Simulation summary

Calculations on CoAg in P3m1 (-0.5% biaxial strain in the (0001) plane) with SevenNet-l3i5 (machine-learned potential) yield an energy relative to the unstrained cell of 0.606 meV/atom and a mean in-plane stress, positive in tension of -1.359 GPa.
Calculations on CdHf2MgO6 in R3 (+1.12% shear strain between [0001] and [11-20]) with DFT (PBE) yield an energy relative to the unstrained cell of 0.256 meV/atom and a shear stress of 0.486 GPa.
Calculations on NiSi2 in Fm-3m (+1.2% uniaxial strain along [001]) with MACE-MPA-0 (machine-learned potential) yield an energy relative to the unstrained cell of 0.702 meV/atom and a uniaxial stress, positive in tension of 1.389 GPa.
With r2SCAN meta-GGA, we obtain for BaPbSn2O6 in P4/mmm (+0.8% uniaxial strain along [110]) an energy relative to the unstrained cell of 0.582 meV/atom and a uniaxial stress, positive in tension of 1.927 GPa.
Calculations on CdTe2Zn in Cm (+1.5% biaxial strain in the (001) plane) with MACE-MPA-0+D3(BJ) (machine-learned potential) yield an energy relative to the unstrained cell of 2.494 meV/atom and a mean in-plane stress, positive in tension of 0.826 GPa.
Calculations on CuO2 in Fd-3m (-1% biaxial strain in the (001) plane) with SevenNet-l3i5 (machine-learned potential) yield an energy relative to the unstrained cell of 0.334 meV/atom and a mean in-plane stress, positive in tension of -0.454 GPa.
Calculations on HfTiN in Pmn21 (+2.4% uniaxial strain along [010]) with MACE-MPA-0 (machine-learned potential) yield an energy relative to the unstrained cell of 5.310 meV/atom and a uniaxial stress, positive in tension of 5.292 GPa.
With PBE+D3(BJ), we obtain for BrSSb in Pnma (+0.75% biaxial strain in the (001) plane) an energy relative to the unstrained cell of 0.358 meV/atom and a mean in-plane stress, positive in tension of 0.332 GPa.
With MACE-MPA-0+D3(BJ) (machine-learned potential), we obtain for Hf3S3Se7Zr2 in P3m1 (-0.75% biaxial strain in the (0001) plane) an energy relative to the unstrained cell of 1.149 meV/atom and a mean in-plane stress, positive in tension of -1.068 GPa.
With GFN1-xTB (tight binding), we obtain for InP (-3% biaxial strain in the (001) plane) an energy relative to the unstrained cell of 12.14 meV/atom and a mean in-plane stress, positive in tension of -2.471 GPa.
With MACE-MPA-0 (machine-learned potential), we obtain for GeSi3 in P3m1 (-1.6% uniaxial strain along [0001]) an energy relative to the unstrained cell of 3.055 meV/atom and a uniaxial stress, positive in tension of -2.886 GPa.
Calculations on Fe2CoNi in Pmmm (+2% biaxial strain in the (001) plane, other dimensions held) with PET-OMat-S (machine-learned potential) yield an energy relative to the unstrained cell of 3.161 meV/atom and a mean in-plane stress, positive in tension of -0.770 GPa.
With PET-OMAD-S (machine-learned potential), we obtain for alpha-N4Si3 (-0.5% biaxial strain in the (11-20) plane) an energy relative to the unstrained cell of 0.748 meV/atom and a mean in-plane stress, positive in tension of -2.259 GPa.
With SevenNet-l3i5 (machine-learned potential), we obtain for TaWMo2 in P2/m (-1% biaxial strain in the (001) plane) an energy relative to the unstrained cell of 3.248 meV/atom and a mean in-plane stress, positive in tension of -3.219 GPa.
With DFT (PBEsol), we obtain for 3C-SiC in F-43m (+0.5% biaxial strain in the (001) plane) an energy relative to the unstrained cell of 0.668 meV/atom and a mean in-plane stress, positive in tension of 2.112 GPa.
With DFT (PBE), we obtain for NTi (+2% uniaxial strain along [001], other dimensions held) (remark: doubtful: it includes the strain energy of another functional's geometry) an energy relative to the unstrained cell of -2.414 meV/atom.
With PET-OMat-S (machine-learned potential), we obtain for rhombohedral BaO3Ti in R3m (+2% uniaxial strain along [0001]) an energy relative to the unstrained cell of 2.976 meV/atom and a uniaxial stress, positive in tension of 3.418 GPa.
Calculations on Ni2PdPtSi4 in Pm (-2% biaxial strain in the (100) plane) with CHGNet 0.3.0 (machine-learned potential) yield an energy relative to the unstrained cell of 4.448 meV/atom and a mean in-plane stress, positive in tension of -2.534 GPa.
Calculations on N2NbTa in P-6 (-1.5% biaxial strain in the (0001) plane, other dimensions held) with DFT (PBE) yield an energy relative to the unstrained cell of 11.96 meV/atom and a mean in-plane stress, positive in tension of -11.36 GPa.
Calculations on Li2NbO6Ta in C2 (+3% uniaxial strain along [001]) with DFT (PBEsol) yield an energy relative to the unstrained cell of 2.610 meV/atom and a uniaxial stress, positive in tension of 2.788 GPa.
With MACE-MPA-0 (machine-learned potential), we obtain for cubic perovskite KNbO3 (-0.8% uniaxial strain along [111]) an energy relative to the unstrained cell of 0.579 meV/atom and a uniaxial stress, positive in tension of -1.729 GPa.
Calculations on GeHfN8Si2Sn2 in Cm (+1.6% uniaxial strain along [001]) with SevenNet-0+D3(BJ) (machine-learned potential) yield an energy relative to the unstrained cell of 2.372 meV/atom and a uniaxial stress, positive in tension of 4.230 GPa.
Calculations on Al3As2Sb in P3m1 (-1.5% uniaxial strain along [0001]) with DFT (PBEsol) yield an energy relative to the unstrained cell of 2.003 meV/atom and a uniaxial stress, positive in tension of -1.679 GPa.
Calculations on Ti3Zn in Pmm2 (+1.5% biaxial strain in the (001) plane, other dimensions held) with PET-OMat-S (machine-learned potential) yield an energy relative to the unstrained cell of 5.155 meV/atom and a mean in-plane stress, positive in tension of 3.229 GPa.
Calculations on AuTe2I in Pmma (-2.4% uniaxial strain along [010]) with DFT (PBEsol) yield an energy relative to the unstrained cell of 4.136 meV/atom and a uniaxial stress, positive in tension of -1.888 GPa.
Calculations on BrClK2 in R-3m (+3% uniaxial strain along [11-20], other dimensions held) with vdW-DF-cx yield an energy relative to the unstrained cell of 2.455 meV/atom and a uniaxial stress, positive in tension of 0.743 GPa.
Calculations on Ba2SrTi3O9 in P4mm (-2.4% biaxial strain in the (001) plane) with rigid-ion Morse (force field) (remark: doubtful) yield an energy relative to the unstrained cell of 10.98 meV/atom and a mean in-plane stress, positive in tension of -6.059 GPa.
With PET-OMat-S (machine-learned potential), we obtain for BiMnNa in P4/nmm (-0.75% biaxial strain in the (110) plane) an energy relative to the unstrained cell of 0.260 meV/atom and a mean in-plane stress, positive in tension of -0.229 GPa.
With SevenNet-l3i5+D3(BJ) (machine-learned potential), we obtain for InGa3Te4 in P3m1 (+1.5% uniaxial strain along [1-100]) an energy relative to the unstrained cell of 0.943 meV/atom and a uniaxial stress, positive in tension of 0.657 GPa.
With rev-vdW-DF2, we obtain for Mo3Te8W in P-6m2 (-1.2% biaxial strain in the (0001) plane) an energy relative to the unstrained cell of 3.665 meV/atom and a mean in-plane stress, positive in tension of -1.897 GPa.
With DFT (PBEsol), we obtain for Ag12SbSn3 in Pmm2 (-1.5% uniaxial strain along [100]) an energy relative to the unstrained cell of 1.219 meV/atom and a uniaxial stress, positive in tension of -1.455 GPa.
With DFT (PBE), we obtain for a sheet of PtS4Ta (+3% biaxial strain in its plane) (remark: doubtful) an energy relative to the unstrained cell of 16.86 meV/atom.